Calculated properties

Formula	Space group	Case	Method	Remark	Result
antiferrodistortive europium(II) titanate	-	-	r2SCAN meta-GGA	doubtful	mean density of states in a window of roughly ±0.4 eV centred on E_F 0.830 states/eV per atom; spin polarisation of the electronic states near the Fermi level 74.83 %
tetragonal Ni3PtSi8	P4/mmm	substitutional iron on the nickel site (site 1 of 2), 1 in every 6 substituted	DFT (PBE)	-	mean density of states in a window of roughly ±0.4 eV centred on E_F 0.250 states/eV per atom
PtBiTe	P213	W substituting for Bi, 25% W	DFT (PBEsol)	-	mean density of states in a window of roughly ±0.4 eV centred on E_F 0.657 states/eV per atom
monoclinic C3GeSi3Sn	Pm	substitutional boron on the carbon site (site 1 of 6), 16.7% B doping	r2SCAN meta-GGA	-	mean density of states in a window of roughly ±0.4 eV centred on E_F 0.064 states/eV per atom
trigonal MoS2Se2Ti	P3m1	neutral molybdenum self-interstitial, supercell size: 24 atoms	DFT-LDA	-	mean density of states in a window of roughly ±0.4 eV centred on E_F 0.377 states/eV per atom
cubic Bi2K	Fd-3m	substitutional antimony on the bismuth site, 1 in every 16 substituted	DFT (PBE)	doubtful: the k-mesh, or the interpolation on it, may be too coarse	mean density of states in a window of roughly ±0.4 eV centred on E_F 0.303 states/eV per atom
cubic AlGaMo6	Pm-3	neutral vacancy on the gallium sublattice, supercell size: 32 atoms	DFT (PBEsol)	doubtful: the average over energy may be far from the value at the Fermi level itself, and can even change the other way	mean density of states in a window of roughly ±0.4 eV centred on E_F 0.465 states/eV per atom
rhombohedral La2Zn17	R-3m	substitutional hafnium on the lanthanum site, 1 in every 4 substituted	DFT (PBEsol)	-	mean density of states in a window of roughly ±0.4 eV centred on E_F 0.250 states/eV per atom